Simulation summary

We ran HISS on the (100) surface plane of Ag2GaBS4 (I-4) (5.5 Å film) and found that its theoretical bandgap is 3.02 eV.